ordered In1.5Al0.5S3 [Cm] ([100]–[010] shear strain: +3.6%) was studied in CHGNet 0.3.0+D3(BJ) (machine-learned potential) (remark: doubtful: the cells may differ in a second way, such as a distortion that only some of them made, so their differences needn't come from the stated change), where its energy relative to the unstrained structure equals 0.303 meV atom⁻¹ and its shear stress τ equals 0.250 GPa.
PdPt2Sb2 [R-3m] (ε_[1-100] = +1%, uniaxial) was studied in PET-OMat-S (machine-learned potential), where its energy relative to the unstrained structure equals 0.289 meV atom⁻¹ and its σ_uniaxial (tensile > 0) equals 0.445 GPa.
Within PET-MAD-S 1.6 (machine-learned potential), Nb2GaC MAX phase [P6_3/mmc] ((11-20)-plane biaxial strain: +2.4%, cell clamped out of plane) is found to have an energy relative to the unstrained structure of 20.05 meV atom⁻¹ and an average in-plane normal stress (+ tensile, − compressive) of 8.921 GPa.
Within r²SCAN, B5PAsSb3 [R3m] (biaxial ε∥ = +0.75%, (10-10) plane) is found to have an energy relative to the unstrained structure of 1.651 meV atom⁻¹ and an average in-plane normal stress (+ tensile, − compressive) of 2.185 GPa.
WMo2Se2Te4 [P3m1] (-2% biaxial strain in the (0001) plane) was studied in optB88-vdW, where its energy relative to the unstrained structure equals 10.92 meV atom⁻¹ and its average in-plane normal stress (+ tensile, − compressive) equals -3.436 GPa.
Fe2Co3Ge [P-3m1] (-3% uniaxial strain along [0001], other dimensions held) was studied in MACE-MPA-0 (machine-learned potential), where its energy relative to the unstrained structure equals 13.64 meV atom⁻¹ and its σ_uniaxial (tensile > 0) equals -13.02 GPa.
Within r²SCAN, ZnMg3S3Se [R3m] (biaxial ε∥ = +1%, (11-20) plane) is found to have an energy relative to the unstrained structure of 1.505 meV atom⁻¹ and an average in-plane normal stress (+ tensile, − compressive) of 1.059 GPa.
rhombohedral Sb2Te3 ([1-100]–[11-20] shear strain: +3.6%) was studied in MACE-MPA-0+D3(BJ) (machine-learned potential), where its energy relative to the unstrained structure equals 2.844 meV atom⁻¹ and its shear stress τ equals 0.802 GPa.
In5GaAl2O12 [P1] (biaxial ε∥ = +2%, (100) plane) was studied in PBEsol, where its energy relative to the unstrained structure equals 6.670 meV atom⁻¹ and its average in-plane normal stress (+ tensile, − compressive) equals 4.513 GPa.
Within HSE06, CsCl-type FeSi ((110)-plane biaxial strain: +2%, cell clamped out of plane) is found to have an energy relative to the unstrained structure of 15.49 meV atom⁻¹ and an average in-plane normal stress (+ tensile, − compressive) of 11.69 GPa.
Zr2TaNbO8F2 [P2] (biaxial ε∥ = +1.5%, (001) plane) was studied in PET-OMAD-S (machine-learned potential), where its energy relative to the unstrained structure equals 5.517 meV atom⁻¹ and its average in-plane normal stress (+ tensile, − compressive) equals 4.335 GPa.
Sc3Pt2Al [Immm] (biaxial ε∥ = -2%, (001) plane) was studied in MACE-MPA-0 (machine-learned potential), where its energy relative to the unstrained structure equals 8.303 meV atom⁻¹ and its average in-plane normal stress (+ tensile, − compressive) equals -3.572 GPa.
NaLiCdO2 [P3m1] (biaxial ε∥ = -1.5%, (11-20) plane) was studied in r2SCAN+D4, where its energy relative to the unstrained structure equals 2.309 meV atom⁻¹ and its average in-plane normal stress (+ tensile, − compressive) equals -2.053 GPa.
Within PET-OMat-S+D3(BJ) (machine-learned potential), Bi4Sb2S3 [P-3m1] (biaxial ε∥ = +0.75%, (0001) plane) is found to have an energy relative to the unstrained structure of 0.607 meV atom⁻¹ and an average in-plane normal stress (+ tensile, − compressive) of 0.425 GPa.
Within SevenNet-0 (machine-learned potential), wolframite-type ScTaO4 [P2/c] (+1.5% biaxial strain in the (010) plane, other dimensions held) is found to have an energy relative to the unstrained structure of 6.700 meV atom⁻¹ and an average in-plane normal stress (+ tensile, − compressive) of 5.804 GPa.
ordered Mg0.75Hg0.25S [P-43m] (biaxial ε∥ = +2%, (110) plane) was studied in PBEsol+D4, where its energy relative to the unstrained structure equals 5.122 meV atom⁻¹ and its average in-plane normal stress (+ tensile, − compressive) equals 1.819 GPa.